{"formula": "Nb3FeCu", "sg": "Fmmm", "xc": "r2SCAN", "average volume per atom [Å3/atom]": 16}
{"formula": "NiCuAl", "sg": "Imma, No. 74", "xc": "PBEsol", "volumetric mass density [g/cm3]": 6.744, "average nearest-neighbor distance [angstrom]": 2.460, "a [angstrom]": 4.598, "b-axis lattice constant [angstrom]": 4.827, "lattice parameter c [angstrom]": 6.622, "mean Ni-site bond distance (CN = 6) [angstrom]": 2.371}
{"formula": "RbMgInTe2", "sg": "Cmme, No. 67", "xc": "vdW-DF3-opt2", "formation energy [eV atom⁻¹]": -0.6}
{"formula": "SrCu2O3", "sg": "Pmmn", "xc": "PBEsol+DMFT", "computed band-gap energy [eV]": 1.3}
{"formula": "SrBaAs", "sg": "I4/mmm", "xc": "mTASK", "N(E) within ~0.2 eV of EF [states/eV per atom]": 0.267}
{"formula": "Eu6FeCoC8", "sg": "P-1", "xc": "r2SCAN", "average volume per atom [Å3/atom]": 17}
{"formula": "NiAg2CuAl4", "sg": "P3m1", "xc": "HSE06", "computed band-gap energy [eV]": 0.0}
{"formula": "silane (SiH4)", "sg": "C2/c, No. 15", "xc": "HSE06+BSE", "binding energy of the lowest Q = 0 exciton [eV]": 1.749, "energy of the lowest optically active exciton [eV]": 6.228, "energy at which optical absorption first reaches 10 per micrometre [eV]": 6.093, "power reflection coefficient at 589 nm [%]": 6.479, "refractive index n (λ = 589 nm)": 1.683}
{"formula": "Hf4CN3", "sg": "Cmmm, No. 65", "xc": "HSE06", "remark": "doubtful: it includes the strain energy of another functional's geometry", "formation energy [eV atom⁻¹]": -1.7}
{"formula": "C2H6Cl5SeTa", "sg": "Cmc21", "case": "at 2 GPa", "xc": "rVV10", "average volume per atom [Å3/atom]": 15}
{"formula": "CoPt2Cu", "sg": "P4/mmm, No. 123", "xc": "LDA", "N(E) within ~0.2 eV of EF [states/eV per atom]": 0.773, "mean Fermi speed [10⁵ m/s]": 4.118, "spin polarization near EF [%]": -42.31, "largest on-site spin moment [μB]": 1.904}
{"formula": "Zr2MoGe2Si4", "sg": "C222, No. 21", "xc": "LDA", "N(E) within ~0.2 eV of EF [states/eV per atom]": 0.279}
{"formula": "WZnAl2", "sg": "I-4m2, No. 119", "xc": "HSE06", "computed band-gap energy [eV]": 0.0}
{"formula": "TaTiCo2", "sg": "P4/mmm, No. 123", "case": "ε_[001] = -1.5%, uniaxial", "xc": "r2SCAN", "a [angstrom]": 4.388, "lattice parameter c [angstrom]": 2.791, "volumetric mass density [g/cm3]": 10.71, "average nearest-neighbor distance [angstrom]": 2.600, "minimum first-shell distance around Ta [angstrom]": 2.600, "distance from Ta to its farthest first-shell neighbor [angstrom]": 3.103}
{"formula": "MgPd5AlGa", "sg": "I4mm", "xc": "HSE06", "computed band-gap energy [eV]": 0.0}
{"formula": "Ca3RuFe2O9", "sg": "P4/mmm, No. 123", "xc": "PBEsol", "average volume per atom [Å3/atom]": 11}